Simulation summary

otherwise H-covered Si(001)-2×1, band of the bend of CH bonded to C and Si (the 2nd highest in wavenumber of 3 such; one mode per cell) at the reacting site after the step C2H2(g) → C2H2* (at the two atoms of one dimer (bare Si and bare Si)), 2.4 nm² cell; rev-vdW-DF2 (remark: the product may have lower forms); harmonic vibrational frequency: 1015 cm-1
amorphous SiO2 with 4.1 OH per nm², band of the O-H stretch of weakly hydrogen-bonded OH bonded to Si (one mode per cell), 1.5 nm² cell; DFT-PBEsol (remark: such values missed their lab check in r2SCAN+rVV10; one small patch, and a learned potential made the glass); harmonic vibrational frequency: 3610 cm-1